Simulation summary

| formula | symmetry | method | lowest zone-center optical phonon frequency (negative if imaginary) [1/cm] |
|---|---|---|---|
| Sr2Ta2O7 | C2/m | MACE-MPA-0 (machine-learned potential) | 80.79 |
| SrCo$_2$Ga$_2$ | No. 139 | SevenNet-0 (machine-learned potential) | 66.27 |
| ScZr$_4$In$_5$ | No. 123 | DFT (PBEsol) | 45.78 |
| CoCu$_5$Al | No. 107 | EAM (force field) | 60.90 |
| Pt$_7$Ag$_4$ | No. 12 | EAM (force field) | 55.11 |
| RhCu$_4$Zn$_5$ | No. 123 | DFT (PBEsol) | 69.97 |
| MgCd2Cl6 | C2/m | rVV10 | 37.92 |
| Sr$_6$AlSb$_2$ | No. 189 | PET-OMat-S (machine-learned potential) | 53.49 |
| MgBeSe$_2$ | No. 122 | SevenNet-l3i5+D3(BJ) (machine-learned potential) | 89.55 |
| RhCu$_2$Al$_3$ | No. 123 | DFT (PBEsol) | 116.5 |
| Pd$_3$Au$_3$Cu$_2$ | No. 71 | EAM (force field) | 74.76 |
| Mn$_4$FeNi$_5$ | No. 123 | PET-OMat-S (machine-learned potential) | 74.01 |
| MgScZr | I4mm | PET-OMat-S (machine-learned potential) | 170.0 |
| WSi3C4 | Cm | PET-OMAD-S (machine-learned potential) | 123.6 |
| Zr2AuB2 | Cmmm | DFT (PBEsol) | 100.5 |
| FeCoPd$_2$ | No. 139 | PET-OMat-S (machine-learned potential) | 119.5 |
| TaMoO$_4$ | No. 109 | DFT (PBEsol) | 126.4 |
| Pd5CuIn4 | P4/mmm | PET-MAD-S 1.6 (machine-learned potential) | 45.80 |
| Ga3AlAs3Sb | R3m | SevenNet-0 (machine-learned potential) | 40.69 |
| SrMg2PtIn | I4mm | DFT (PBEsol) | 70.39 |
| NiCu4 | I4/mmm | DFT (PBEsol) | 113.6 |
| AgTl$_2$CrCl$_6$ | No. 12 | DFT (PBEsol) | 22.11 |
| Pd$_2$InSb | No. 14 | DFT (PBEsol) | 62.20 |
| Nb5Ir4Pd | P4/mmm | DFT (PBEsol) | 48.65 |
| Mg$_4$YAg | No. 51 | DFT (PBEsol) | 74.13 |
| Rh2Co3 | R-3m | SevenNet-l3i5 (machine-learned potential) | 67.36 |
| Sr$_2$Cu$_2$HfSe$_5$ | No. 12 | DFT (PBEsol) | 44.49 |
| Cs2VCl4Br2 | I4/mmm | MACE-MPA-0 (machine-learned potential) | 26.53 |
| YAgS$_2$ | No. 156 | DFT (PBEsol) | 66.15 |
| SrMgAu | No. 62 | PET-OMat-S (machine-learned potential) | 47.56 |
| IrPt$_8$ | No. 139 | DFT (PBEsol) | 102.4 |
| FePdSb$_4$ | No. 14 | PET-OMat-S (machine-learned potential) | 45.88 |